compound & space group & system & method & lowest Γ-point phonon frequency excluding acoustic modes (imaginary reported as negative) [cm-1] \\
\hline
SrVPb2 & I4/mmm & - & PBEsol & -54.03 \\
vanadium nitride & P63/mmc & biaxially strained by -3% in the (0001) plane & GFN1-xTB (tight binding) & 135.3 \\
Hg2Zn2S3Se & P3m1 & - & PET-OMat-S (machine-learned potential) & 17.97 \\
InGa5P3As3 & P3m1 & - & PBE & 38.67 \\